First-principles data

B2 InRh, Mg replacing In, 1 in 16
functional: DFT-PBEsol
substitution energy E$_{sub}$: -0.7 eV

ilmenite-type SnZnO$_3$ in R$\bar{3}$, Hf replacing Zn, 1 in 8
functional: MACE-MPA-0 (machine-learned potential)
substitution energy E$_{sub}$: -4.4 eV

monoclinic ordered In$_{0.5}$Ga$_{0.5}$N in Cm, O replacing N (site 8 of 8), 1 in 16
functional: hybrid DFT (HSE06)
substitution energy E$_{sub}$: -1.4 eV

orthorhombic Cu$_2$MgSiSe$_4$ in Pmn2$_1$, Bi replacing Si, 1 in 4
functional: rMS-RPBEl
remark: doubtful: it includes the strain energy of another functional's geometry
substitution energy E$_{sub}$: 1.5 eV

stannite-type HgCu$_2$SiTe$_4$, Cl replacing Te, 1 in 16
functional: WC
remark: doubtful: it includes the strain energy of another functional's geometry
substitution energy E$_{sub}$: 0.2 eV

tetragonal Ag$_2$BeGeSe$_4$ in I$\bar{4}$, Cl replacing Se, 1 in 16
functional: PET-OMat-S (machine-learned potential)
substitution energy E$_{sub}$: -0.4 eV

hexagonal Sn$_3$ZnZr$_5$ in P6$_3$/mcm, Al replacing Zn, 1 in 4
functional: MACE-MPA-0 (machine-learned potential)
substitution energy E$_{sub}$: -0.2 eV

trigonal SiBi$_4$Te$_7$ in P$\bar{3}$m1, Sn replacing Bi (site 1 of 2), 1 in 16
functional: rVV10
substitution energy E$_{sub}$: 0.1 eV

trigonal ordered Sn$_{0.6}$Ge$_{0.4}$Se$_2$ in P$\bar{3}$m1, Pb replacing Sn (site 2 of 2), 1 in 9
functional: rVV10
substitution energy E$_{sub}$: 0.8 eV

trigonal ordered ZnSe$_{0.5}$Te$_{0.5}$ in P3m1, Cl replacing Te (site 3 of 4), 1 in 12
functional: BEEF-vdW
remark: doubtful: it includes the strain energy of another functional's geometry
substitution energy E$_{sub}$: 0.3 eV

tetragonal Al$_2$GaHf in I4/mmm, Zn replacing Al, 1 in 18
functional: optPBE-vdW
remark: doubtful: it includes the strain energy of another functional's geometry
substitution energy E$_{sub}$: 0.5 eV

orthorhombic GaY$_3$O in Cmcm, Cd replacing Ga, 1 in 6
functional: PET-OMAD-S (machine-learned potential)
substitution energy E$_{sub}$: 0.9 eV

orthorhombic ordered Si$_{0.5}$Ge$_{0.25}$Sn$_{0.25}$ in Ama2, P replacing Ge, 1 in 8
functional: hybrid DFT (HSE06)
remark: doubtful: it includes the strain energy of another functional's geometry
substitution energy E$_{sub}$: 0.5 eV

CuBS2 in I-42d, As substituting for Cu, 1 in 10
functional: r2SCAN+D3(BJ)
substitution energy E$_{sub}$: 4.1 eV

D024 Pt$_3$Ti in P6$_3$/mmc, W replacing Ti (site 1 of 2), 1 in 8
functional: hybrid DFT (HSE06)
substitution energy E$_{sub}$: 3.2 eV

cubic ScBa$_2$AsO$_6$ in Fm$\bar{3}$m, P replacing As, 1 in 4
functional: DFT-PBEsol
substitution energy E$_{sub}$: -1.8 eV

tetragonal Al$_3$NiPtCo in P4/mmm, Pd replacing Ni, 1 in 8
functional: MS1
remark: doubtful: it includes the strain energy of another functional's geometry
substitution energy E$_{sub}$: -0.4 eV

cubic Pd$_2$Si in Fm$\bar{3}$m, Al replacing Si, 1 in 8
functional: PET-OMAD-S (machine-learned potential)
substitution energy E$_{sub}$: -0.1 eV

tetragonal Zn$_3$S$_2$Se in P$\bar{4}$m2, Br replacing S (site 2 of 2), 1 in 16
functional: DFT (r2SCAN)
substitution energy E$_{sub}$: 2.3 eV

orthorhombic Cu$_4$Y in Fmmm, Zr replacing Y, 1 in 6
functional: hybrid DFT (HSE06)
substitution energy E$_{sub}$: 0.6 eV

rhombohedral Au$_3$Ni$_3$Te$_8$ in R$\bar{3}$m, In replacing Au (6-fold site), 1 in 6
functional: PET-MAD-S 1.6 (machine-learned potential)
substitution energy E$_{sub}$: -0.6 eV

rhombohedral Bi$_2$IrLiO$_6$ in R3, Si replacing Bi (site 2 of 2), 1 in 6
functional: rMS-RPBEl
remark: doubtful: it includes the strain energy of another functional's geometry
substitution energy E$_{sub}$: -2.2 eV

Ba2YPdO6 in Fm-3m, Sc substituting for Y, 1 in 4
functional: DFT-PBEsol
substitution energy E$_{sub}$: 0.0 eV

Ca5Ir3O12 in P-62m, Sn substituting for Ir, 1 in 6
functional: SOGGA
remark: doubtful: it includes the strain energy of another functional's geometry
substitution energy E$_{sub}$: -2.5 eV

tetragonal MoSi$_7$C$_8$ in I$\bar{4}$m2, Ge replacing Si (site 1 of 2), 1 in 14
functional: r2SCAN+D3(BJ)-ATM
substitution energy E$_{sub}$: 1.3 eV

rhombohedral Sr$_2$NaKCl$_6$ in R3, Rb replacing K, 1 in 4
functional: PET-OMat-S (machine-learned potential)
substitution energy E$_{sub}$: 0.1 eV

CaAl2O4 in P21/m, Na substituting for Al (site 1 of 2), 1 in 8
functional: GAM
remark: doubtful: it includes the strain energy of another functional's geometry
substitution energy E$_{sub}$: 6.6 eV

monoclinic AuKRbP in P2$_1$/m, Pb replacing Au, 1 in 8
functional: DFT-PBEsol
remark: doubtful
substitution energy E$_{sub}$: 1.6 eV

rhombohedral VTa$_2$TiC$_3$ in R3m, Si replacing C (next to 3 Ta and 3 V), 1 in 12
functional: hybrid DFT (HSE06)
substitution energy E$_{sub}$: 1.8 eV

orthorhombic ordered PbS$_{0.875}$Se$_{0.125}$ in Cmmm, Cl replacing S (site 2 of 3), 1 in 14
functional: optB88-vdW
remark: doubtful: it includes the strain energy of another functional's geometry
substitution energy E$_{sub}$: -0.2 eV

rhombohedral PbZrCa$_2$O$_6$ in R3, Se replacing O (site 1 of 2), 1 in 24
functional: SevenNet-0+D3(BJ) (machine-learned potential)
substitution energy E$_{sub}$: 4.1 eV

rhombohedral Al$_3$In$_2$P$_3$Sb$_2$ in R3m, Mg replacing In (next to 1 P and 3 Sb), 1 in 8
functional: DFT-PBEsol
substitution energy E$_{sub}$: -0.7 eV